Simulation summary

formula	space group	functional	E$_f$ [eV per atom]	lab value
tetragonal HoAu$_2$	I4/mmm	MS2	-0.86	-
tetragonal mercurous chloride	I4/mmm	BLYP	-0.46	formation enthalpy -132.6 kJ/mol, or -0.6872 eV/atom (tetragonal, 298 K)
Sr3Ga3TaSi2O14	P321	r2SCAN0	-2.98	-
vysotskite (palladium sulfide)	-	DFT-HSE06	-0.53	formation enthalpy -75 kJ/mol